First-principles data

1. PtGeS2Se (C2/m), P substituting for S (2-fold site), 8.33% P: rVV10 calculated E_LUMO − E_HOMO 0.175 eV
2. Hf-Cu-Zn compound Hf₆CuZn₅ (C2/m), Au_Zn (site 1 of 3), 1 in 10: mBEEF (remark: doubtful: it includes the strain energy of another functional's geometry) substitutional energy -0.6 eV